Simulation summary

DFT-PBEsol run on ReO3-type tungsten(VI) oxide (remark: doubtful: it includes the strain energy of another functional's geometry) finished: E − E(P4̄21m) = 33.27 meV per atom
GFN1-xTB (tight binding) run on hexagonal tungsten triselenide (WSe₃) in P6/mmm (remark: doubtful) finished: E − E(P4̄21m) = 51.07 meV per atom
PET-OMat-S (machine-learned potential) run on tetragonal VTiO₄ in I4̄m2, started as Imm2 finished: E − E(P4̄21m) = 6.84 meV per atom